{"formula": "unsupported (-101) nanosheet comprising 7 cationic layers of m-HfO2 (P21/c)", "case": "bare", "xc": "HSE06 on r²SCAN+rVV10 geometries", "remark": "not checked against measurements; the k-mesh can miss a band edge", "E_vac − E_CBM(bulk) averaged over both faces [eV]": 2.10}
{"formula": "free-standing (110) slab of tetragonal (P42/nmc) Hf0.5Zr0.5O2 with 6 cation layers", "case": "indexed on a 3.6 × 3.6 × 5.2 Å cell, Hf and Zr in alternate planes, with 2 × (O replaced by 2 F) on each face per 26 Å² cell", "xc": "r²SCAN+rVV10", "remark": "not checked against measurements; it may have no barrier to the lower form; only metastable; the k-mesh can miss a band edge", "E_vac − E_CBM(bulk) averaged over both faces [eV]": 3.51}
{"formula": "free-standing (101) slab of tetragonal (P42/nmc) ZrO2 with 8 cation layers", "case": "indexed on a 3.6 × 3.6 × 5.2 Å cell, with 4 H2O taken up on each face per 45 Å² cell", "xc": "one-shot HSE06 on r²SCAN+rVV10 orbitals and geometries", "remark": "not checked against measurements; sensitive to the arrangement of H; the k-mesh can miss a band edge", "E_vac − E_CBM(bulk) averaged over both faces [eV]": 0.81}